formula  symmetry  case  theory  result
Ca3Mg4Y2  P-3m1, #164  -  GGA-PBEsol  formation energy 0.0 eV atom⁻¹
RuAl2  I4/mmm, #139  (001) facet, 12.6 Å film  GGA-PBEsol  surface energy σ 1.8 J/m²